Task: estimate the r²SCAN result for an Al–N defect pair (Al_B–N_B) in h-BN (defect charge 0, lattice constants taken from experiment) (remark: such values missed their lab check, which had only other elements).
Answer: initial-state B 1s core-level shift ΔE_B with respect to the perfect crystal for the atom at 4.0 Å from the defect centre 0.79 eV

Task: estimate the r2SCAN+rVV10 result for the band of the skeletal bend at CH bonded to two C and two Mo (the lower in wavenumber of 2 such; 2 modes per cell) at the reacting site before the step C5H5* → C5H4* + H* (earlier: Cp is adsorbed alone) on bare Mo(110) (1.1 nm² cell) (remark: such values missed their lab check in r2SCAN+rVV10).
Answer: mean harmonic wavenumber weighted by IR intensity 564 cm-1 and vibrational wavenumber in the harmonic approximation with hydrogen exchanged for deuterium 495 cm-1

Q: What does PBEsol ΔSCF on r2SCAN+rVV10 geometries give for a Si atom (in H7NSi3; bonded to 2 H and N, and to O of the surface; one of 2 alike) of reacted trisilylamine (split into H8NSi3 (on Hf and O) and H (on Hf)) on clean monoclinic HfO2(001) slab (0.95 nm⁻² coverage) (remark: not checked against measurements; the surface is metastable, as it has a lower form; other products may be lower)?
A: The chemical shift of the silicon 2p3/2 binding energy relative to silicon bound to 3 H and N in SiH3(NSi2H6) vapour is -0.27 eV.

Q: What does HSE06 give for Pt on C's site in C (Fd-3m) (in its lowest form at each charge)?
A: The relaxation volume (charge state +1, electron reservoir at the VBM) is 13.6 Å^3, the V_rel (q = +1, E_F = CBM) is 14.5 Å^3, the formation energy shift per percent of tensile biaxial (001) strain, q = +1, at E_F = E_V is -704 meV/%, the strain sensitivity of the defect formation energy under [110] uniaxial tensile stress, signed minimum over orientations (q = +1, Fermi level at VBM) is -393 meV/% and the maximum strain derivative of the defect formation energy over orientations, uniaxial tension along [110], charge state +1, Fermi level at the VBM is -304 meV/%.

Q: What does r²SCAN give for an O atom (bonded to 2 In and 1 Ga; to 1 In and 2 Ga without the defect; 2.51 Å from the defect) at an O vacancy with one H 3.0 Å away (charge +1; as H on metal; the missing O was bonded to 2 In and 2 Ga; the metals nearest to the vacant site are In at 2.2 Å, Ga at 2.4 Å, Ga at 2.4 Å, In at 2.8 Å and Ga at 3.4 Å) in indium gallium oxide (amorphous, 1 In per 1 Ga) (remark: not checked against measurements; a learned potential made the glass; without the cell's charged background, about 0.2 eV higher per unit of positive charge; with the core hole its sign may differ)?
A: The initial-state chemical shift of the O 1s binding energy from its mean in the defect-free film is 0.21 eV and the O 1s binding energy shift without final-state effects, relative to the same atom in the absence of the defect is -0.19 eV.

Q: What does HSE06 ΔSCF on r2SCAN+rVV10 geometries give for a surface O atom (bonded to Zr, and to Zr of the adsorbate; 0.6 Å above the adsorbate-free surface's top heavy atom; one of 2 alike) beside the adsorbed product of the step O-H* + (O)2Zr(NMe2)2* → (O)3Zr(NMe2)* + HNMe2 (earlier: Zr(NMe2)4 binds at O-H and loses NMe2 as HNMe2, then the grafted group loses NMe2 as HNMe2 to another O-H) on hydroxylated (-111) surface of monoclinic ZrO2 with 4.5 bridging OH groups per nm² (0.75 nm⁻² coverage) (remark: its lab check passed, but had no case like this; the product may have lower forms)?
A: The E_B(O 1s) (adsorbate-free surface E_vac = 0, calibrated to one experimental line) is 533.76 eV and the O 1s core-level shift with respect to the substrate line is -0.88 eV.

Q: What does HSE06 on r2SCAN geometries give for an O atom (bonded to 1 In and 2 Ga; 3.16 Å from the defect) at interstitial H (charge -1; as H on metal; nearest metals Ga at 1.7 Å, In at 1.9 Å, Ga at 3.0 Å, Ga at 3.3 Å and In at 3.3 Å) in amorphous In-Ga oxide (In:Ga = 1:2) (remark: such values missed their lab check; a learned potential made the glass; usually not the lowest form at this charge)?
A: The NQCC C_Q for ¹⁷O is 6.08 MHz.

Q: What does r²SCAN give for a vacant As site close to the coherent, pseudomorphic Al0.25Ga0.75As/GaAs(001) interface (in GaAs, 6.4 Å from interface 1, bonded to 4 Ga atoms) (remark: one site in one model; a metastable level in HSE06; the defect moves or rebonds away from this site; not converged with the cell's size; the same calculation in HSE06 missed its lab check)?
A: The thermodynamic charge-state transition energy (-1/-2) from the valence band top of GaAs is 0.74 eV and the thermodynamic charge-state transition energy (-2/-3) from the valence band top of GaAs is 0.50 eV.